Simulation summary

At the r2SCAN+rVV10 level, the (10-17) surface of LiLu₂CuSe₄ [R3m] shows a specific surface energy of 0.6 J/m^2.
According to r²SCAN, the (100) surface of Zr₃Ni [Pnma] (NSP calculation) has a specific surface energy of 1.8 J/m^2.
At the r²SCAN level, the (10-10) surface of Sr9Lu3ScGa2O18 [P-3c1] shows a specific surface energy of 1.3 J/m^2.
According to r2SCAN+rVV10, the (10-12) surface of InSb2Se6 [P-31m] has a specific surface energy of 0.3 J/m^2.
According to r²SCAN, the (110) surface of Be2OS [I-42d] has a specific surface energy of 0.6 J/m^2.
According to r²SCAN, the (100) surface of LaAlBr₆ [Pnna] has a specific surface energy of 0.1 J/m^2.
At the r2SCAN+rVV10 level, the (100) surface of Al2TeO6 [P42/mnm] shows a specific surface energy of 2.0 J/m^2.
According to r²SCAN, the (100) surface of Zr₁₅WO₉N₁₆ [P1] has a specific surface energy of 1.4 J/m^2.
According to r²SCAN, the (010) surface of Lu₂YN₃ [Immm] has a specific surface energy of 1.2 J/m^2.
According to r²SCAN, the (11-1) surface of TlV₄Se₆S₂ [Cm] has a specific surface energy of 0.2 J/m^2.
According to r2SCAN+U+rVV10, the (01-1) surface of PdV₂O₆ [P-1] (remark: perhaps lowered by a distortion) has a specific surface energy of 0.5 J/m^2.
According to r²SCAN, the (210) surface of BaPtGe [P213] has a specific surface energy of 0.9 J/m^2.
According to GGA-PBEsol, the (101) surface of TiTaB3 [Cmcm] has a specific surface energy of 3.6 J/m^2.
At the r²SCAN level, the (11-20) surface of Ti₁₀GaSb₆ [P-31m] shows a specific surface energy of 1.2 J/m^2.
According to r2SCAN+rVV10, the (111) surface of Pt9As6Te2 [Fm-3m] has a specific surface energy of 0.8 J/m^2.
At the r²SCAN level, the (010) surface of Hf₂Sn [C2/m] shows a specific surface energy of 1.5 J/m^2.